{"compound": "Hg2Cd2ZnTe5", "space_group": "I-4m2", "system": "holes in the valence band", "method": "HSE06+SOC", "thermoelectric power (TEP) at 600 K with doping of 1e+18 per cubic centimetre [μV/K]": 522, "thermoelectric power (TEP) at 600 K with doping of 1e+19 per cubic centimetre [μV/K]": 332, "thermoelectric power (TEP) at 600 K with doping of 1e+20 per cubic centimetre [μV/K]": 157, "thermoelectric power (TEP) at 600 K with doping of 1e+21 per cubic centimetre [μV/K]": 52}
{"compound": "Ca6GaN5", "space_group": "P63/mcm", "system": "free carriers (electrons)", "method": "r2SCAN+SOC", "remark": "The undoped crystal's own electrons and holes change the coefficient by 10 μV/K or more up to 10¹⁸ per cm³ at 900 K, and the second set's often at heavier doping and lower temperature too. Those values hang on the gap, and on giving electrons and holes the same relaxation time. r2SCAN usually makes a gap too narrow. HSE06 gives these bands a gap of 1.63 eV", "thermoelectric power (TEP) at 600 K with doping of 1e+18 per cubic centimetre [μV/K]": -465, "thermoelectric power (TEP) at 600 K with doping of 1e+19 per cubic centimetre [μV/K]": -271, "thermoelectric power (TEP) at 600 K with doping of 1e+20 per cubic centimetre [μV/K]": -110}
{"compound": "Cs3IO5", "space_group": "Cmcm", "system": "free carriers (electrons)", "method": "HSE06+SOC", "thermoelectric power (TEP) at 600 K with doping of 1e+18 per cubic centimetre [μV/K]": -509, "thermoelectric power (TEP) at 600 K with doping of 1e+19 per cubic centimetre [μV/K]": -313, "thermoelectric power (TEP) at 600 K with doping of 1e+20 per cubic centimetre [μV/K]": -136, "thermoelectric power (TEP) at 600 K with doping of 1e+21 per cubic centimetre [μV/K]": -42}
{"compound": "Li2C6H4O8S2·2H2O", "space_group": "P-1", "system": "holes", "method": "HSE06+SOC", "remark": "The holes are so heavy that they may hop rather than move in bands, which the calculation assumes", "thermoelectric power (TEP) at 600 K with doping of 1e+18 per cubic centimetre [μV/K]": 760, "thermoelectric power (TEP) at 600 K with doping of 1e+19 per cubic centimetre [μV/K]": 562, "thermoelectric power (TEP) at 600 K with doping of 1e+20 per cubic centimetre [μV/K]": 363, "thermoelectric power (TEP) at 600 K with doping of 1e+21 per cubic centimetre [μV/K]": 156}
{"compound": "CdAl4O7", "space_group": "C2/c", "system": "holes in the valence band", "method": "HSE06+SOC", "thermoelectric power (TEP) at 600 K with doping of 1e+18 per cubic centimetre [μV/K]": 718, "thermoelectric power (TEP) at 600 K with doping of 1e+19 per cubic centimetre [μV/K]": 520, "thermoelectric power (TEP) at 600 K with doping of 1e+20 per cubic centimetre [μV/K]": 320, "thermoelectric power (TEP) at 600 K with doping of 1e+21 per cubic centimetre [μV/K]": 108}
{"compound": "CdZnSeS", "space_group": "P3m1", "system": "free carriers (electrons)", "method": "HSE06+SOC", "thermoelectric power (TEP) at 600 K with doping of 1e+18 per cubic centimetre [μV/K]": -350, "thermoelectric power (TEP) at 600 K with doping of 1e+19 per cubic centimetre [μV/K]": -167, "thermoelectric power (TEP) at 600 K with doping of 1e+20 per cubic centimetre [μV/K]": -52}
{"compound": "Cu2S", "space_group": "P43212", "system": "electrons", "method": "HSE06+SOC", "thermoelectric power (TEP) at 600 K with doping of 1e+18 per cubic centimetre [μV/K]": -445, "thermoelectric power (TEP) at 600 K with doping of 1e+19 per cubic centimetre [μV/K]": -257, "thermoelectric power (TEP) at 600 K with doping of 1e+20 per cubic centimetre [μV/K]": -122, "thermoelectric power (TEP) at 600 K with doping of 1e+21 per cubic centimetre [μV/K]": -74}
{"compound": "In6MoO12", "space_group": "R-3", "system": "holes in the valence band", "method": "r2SCAN+SOC", "remark": "The holes are so heavy that they may hop rather than move in bands, which the calculation assumes", "thermoelectric power (TEP) at 600 K with doping of 1e+18 per cubic centimetre [μV/K]": 843, "thermoelectric power (TEP) at 600 K with doping of 1e+19 per cubic centimetre [μV/K]": 645, "thermoelectric power (TEP) at 600 K with doping of 1e+20 per cubic centimetre [μV/K]": 447, "thermoelectric power (TEP) at 600 K with doping of 1e+21 per cubic centimetre [μV/K]": 252}